Calculations on Ag2PdY3 (P4/mmm, #123) with HSE06 hybrid DFT yield a DOS within ~0.4 eV of E_F of 0.593 states/eV per atom. Calculations on a neutral Mg vacancy in MgAuCu2 (P4/mmm) (32-atom cell) with AM05 yield a DOS within ~0.4 eV of E_F of 0.304 states/eV per atom. With WC, we obtain for Li substituting for Ga in ZrTiZnGa (I-4m2) (20% Li) a DOS within ~0.4 eV of E_F of 0.812 states/eV per atom. With DFT-LDA, we obtain for a neutral Ge vacancy in Rh2CuGe (Fm-3m) (32-atom cell) a DOS within ~0.4 eV of E_F of 0.817 states/eV per atom. Calculations on neutral V_Al in Al2Ti4HfC3 (R-3m, #166) (40-atom cell) with DFT (PBEsol) yield a DOS within ~0.4 eV of E_F of 0.421 states/eV per atom. Calculations on Ag_Au (7-fold site) in Sn2Au4Sb (P21/m, #11) (1 in 16) with r2SCAN+SOC yield a DOS within ~0.4 eV of E_F of 0.403 states/eV per atom. Calculations on Sb_Si in Ag2AuSiSe4 (I-42m, #121) (1 in 4) with r2SCAN+SOC yield a DOS within ~0.4 eV of E_F of 0.451 states/eV per atom. With r2SCAN+D3(BJ), we obtain for Te_S in Sn3TaSSe7 (P3m1, #156) (1 in 4) a DOS within ~0.4 eV of E_F of 0.194 states/eV per atom. With r2SCAN+rVV10, we obtain for AlFe5 (C2/m, #12) a DOS within ~0.4 eV of E_F of 0.564 states/eV per atom, a degree of spin polarisation around E_F of -36.49 % and a maximum local spin moment of 2.762 μB. Calculations on A15 IrCr3 with HSE06 hybrid DFT yield a DOS within ~0.4 eV of E_F of 0.868 states/eV per atom. With HSEsol, we obtain for Sn3Mg (I4/mmm, #139) a DOS within ~0.4 eV of E_F of 0.441 states/eV per atom. Calculations on Ag_Ni (next to 12 Ni) in Ni7Cr (Fm-3m, #225) (1 in 28) with DFT (PBEsol) yield a DOS within ~0.4 eV of E_F of 1.547 states/eV per atom, a degree of spin polarisation around E_F of -5.42 %, a net spin magnetic moment per cell of 17.66 μB and a maximum local spin moment of 1.963 μB. Calculations on neutral V_Sn in Sn2TiWS8 (C2/m, #12) (24-atom cell) with DFT (PBEsol) yield a DOS within ~0.4 eV of E_F of 0.372 states/eV per atom. With DFT (PBEsol), we obtain for In2Rh4LaCa (P-6m2, #187) a DOS within ~0.4 eV of E_F of 0.677 states/eV per atom. Calculations on neutral O_i in PtCaP (P213, #198) (24-atom cell) with HSE06 hybrid DFT yield a DOS within ~0.4 eV of E_F of 0.277 states/eV per atom. Calculations on B substituting for C (site 1 of 3) in Ge2Si3C3 (Pm) (1 in 12) with r2SCAN+SOC yield a DOS within ~0.4 eV of E_F of 0.095 states/eV per atom. With HSE06 hybrid DFT, we obtain for As_Si in Lu5Si3 (P63/mcm, #193) (8.33% As) a DOS within ~0.4 eV of E_F of 0.392 states/eV per atom. With vdW-DF2, we obtain for Pb2Si2GeC3 (Amm2, #38) a DOS within ~0.4 eV of E_F of 0.393 states/eV per atom. With HSE12s, we obtain for Mo3ZrS8 (Imm2, #44) a DOS within ~0.4 eV of E_F of 0.179 states/eV per atom. With v2-sregTM, we obtain for neutral Al_Ag in Al2AgTi (I-4m2, #119) (36-atom cell) a DOS within ~0.4 eV of E_F of 0.767 states/eV per atom. With DFT (PBEsol), we obtain for Sc_Zr in ordered Hf0.5Zr0.5Al2 (F-43m, #216) (1 in 4) a DOS within ~0.4 eV of E_F of 0.384 states/eV per atom. With HSE06 hybrid DFT, we obtain for Mg_Ti (site 3 of 3) in ordered Hf0.5Ti1.5AlC (P3m1, #156) (1 in 12) a DOS within ~0.4 eV of E_F of 0.303 states/eV per atom. Calculations on Mo5Ta11 (Pm, #6) with r2SCAN meta-GGA yield a DOS within ~0.4 eV of E_F of 0.982 states/eV per atom. Calculations on Ga_Si in B20 nickel monosilicide (P213, #198) (6.25% Ga) with r2SCAN meta-GGA yield a DOS within ~0.4 eV of E_F of 0.309 states/eV per atom. With r2SCAN meta-GGA, we obtain for Cu3AsSe4 (Pmm2) a DOS within ~0.4 eV of E_F of 0.518 states/eV per atom. Calculations on neutral V_Pt in Pd4PtNb (Cmmm, #65) (36-atom cell) with r2SCAN meta-GGA yield a DOS within ~0.4 eV of E_F of 0.623 states/eV per atom. With r2SCAN+D3(BJ)-ATM, we obtain for neutral Ta_W in WV3Ta2 (R-3m, #166) (24-atom cell) a DOS within ~0.4 eV of E_F of 0.842 states/eV per atom. With r2SCAN meta-GGA, we obtain for Cu10MoV (C2/m, #12) (remark: doubtful) a DOS within ~0.4 eV of E_F of 0.571 states/eV per atom, a degree of spin polarisation around E_F of 23.61 % and a maximum local spin moment of 2.235 μB. With r2SCAN+SOC, we obtain for ordered Hf3Al0.5In0.5P (Amm2, #38) a DOS within ~0.4 eV of E_F of 0.605 states/eV per atom. Calculations on Ti_Bi (site 1 of 2) in Bi3Se4 (R-3m, #166) (1 in 12) with rVV10 yield a DOS within ~0.4 eV of E_F of 0.545 states/eV per atom, a degree of spin polarisation around E_F of 20.78 %, a net spin magnetic moment per cell of 1.466 μB and a maximum local spin moment of 1.093 μB. With HSE06 hybrid DFT, we obtain for neutral Y_Ni in Zn3Ni2Y (P6/mmm, #191) (36-atom cell) a DOS within ~0.4 eV of E_F of 0.422 states/eV per atom. Calculations on Pd20Te7 (R-3) with rev-vdW-DF2+SOC yield a DOS within ~0.4 eV of E_F of 0.458 states/eV per atom.